DFT results

## Mn$_{3}$CoSi (space group P2$_{1}$3, #198)
LDA results
average DOS within approximately ±0.4 eV of the Fermi level: 1.268 states/eV per atom
spin polarisation near the Fermi level: 11.39 %
max. atomic spin moment m$_{s}$: 0.962 μ_B

## MnFe$_{2}$PtNi$_{2}$ (space group P4mm, #99)
HSE06 results
remark: not the ground state; doubtful: it includes the strain energy of another functional's geometry
formation energy per atom: -0.27 eV atom⁻¹

## tetragonal Pt$_{3}$Al (space group P4/mbm, #127), cobalt-on-aluminum substitution, 1 out of 8
HSE06 results
remark: doubtful
net magnetic moment of the simulation cell (spin only): 3.08 μ_B

## orthorhombic lanthanum orthotantalate, iridium-on-tantalum substitution, 1 out of 4
r2SCAN results
remark: doubtful
calculated maximum gap around the Fermi energy: 1.544 eV

## silver thioaluminate (space group P3m1, #156), molybdenum-on-silver substitution, 1 out of 9
LDA results
net magnetic moment of the simulation cell (spin only): 5.004 μ_B
max. atomic spin moment m$_{s}$: 3.077 μ_B

## WMo$_{2}$Ga (space group P4$_{2}$/mmc, #131)
HSE06 results
second-order elastic constant C$_{33}$: 526.6 GPa
second-order elastic constant C$_{44}$: 113.7 GPa
highest Γ-point phonon frequency of the simulation cell: 272.8 cm^-1
Poisson's ratio (Hill): 0.275
polycrystalline longitudinal elastic wave velocity v$_{l}$: 6.042 km/s
shear sound speed (polycrystalline): 3.368 km/s

## Pb$_{2}$SeTe (space group Pmmn, #59), neutral lead antisite on the tellurium site, relative to the pure elements, supercell of 32 atoms
SCAN results
remark: doubtful: it includes the strain energy of another functional's geometry
formation energy: 1.86 eV

## NiAs-type IrSn (space group P63/mmc)
HSE06 results
average DOS within approximately ±0.4 eV of the Fermi level: 0.297 states/eV per atom

## ScZnIn (space group P31m)
r2SCAN results
average DOS within approximately ±0.4 eV of the Fermi level: 0.586 states/eV per atom

## Bi$_{2}$SSe$_{2}$ (space group Pnma, #62), (100) surface, 11.5 Å thick
r2SCAN results
electron affinity χ: 4.26 eV

## Fr$_{2}$PtH$_{2}$ (space group I4/mmm, #139), (100) surface, 4.4 Å thick
r2SCAN results
γ$_{surf}$: 0.30 J m⁻²

## BeZnTe$_{2}$ (space group I$\bar{4}$2d, #122), (110) surface, 10.3 Å thick
HSE06 results
electron affinity χ: 3.19 eV

## PdAu2Al6 (space group Immm), (100) surface, 4.2 Å film
HSE06 results
calculated E$_{gap}$: 0.00 eV

## ZrNH (space group P4/nmm, #129)
PBEsol results
power reflection coefficient at 589 nm: 33.38 %
index of refraction at 589 nm: 3.688
extinction coefficient at 589 nm: 0.411
index of refraction at 193 nm: 2.228
extinction coefficient at 193 nm: 1.907

## Ni8B3C (space group P422)
BEEF-vdW results
formation energy per atom: -0.08 eV atom⁻¹

## SrPt$_{4}$Ga$_{2}$ (space group P4$_{2}$/mnm, #136), (001) surface, 6.0 Å thick
r2SCAN results
γ$_{surf}$: 1.51 J m⁻²

## SnSi$_{8}$C (space group Cm, #8), (010) surface, 7.4 Å thick
r2SCAN results
calculated E$_{gap}$: 0.00 eV

## Ga$_{3}$Al$_{2}$PSb$_{4}$ (space group R3m, #160)
AM05 results
remark: doubtful: it includes the strain energy of another functional's geometry
formation energy per atom: -0.13 eV atom⁻¹

## tellurium(IV) oxide (space group Pmc2$_{1}$, #26)
mTASK results
median optical excitation energy: 8.046 eV

## GaAl$_{2}$B$_{2}$N$_{5}$ (space group Imm2, #44)
r2SCAN results
lattice parameter a: 2.875 Å
length of lattice vector b: 14.26 Å
c: 4.206 Å

## Ca$_{3}$Mg$_{4}$ (space group P6$_{3}$/m, #176)
r2SCAN results
lattice parameter a: 9.517 Å
c: 5.453 Å

## CaPb2O5 (space group P-1)
LDA+U results
remark: doubtful
harmonic mean of the directional hole effective masses: 3.077 m_e

## tantalum disilicide (space group P3$_{1}$12, #151), tungsten-on-tantalum substitution, 1 out of 9
TPSS results
average DOS within approximately ±0.4 eV of the Fermi level: 0.296 states/eV per atom

## Ca$_{3}$Cu$_{4}$Ga$_{4}$ (space group I$\bar{4}$3m, #217), platinum-on-copper substitution, 1 out of 16
PET-OMAD-S (machine-learned potential) results
substitution energy: -1.30 eV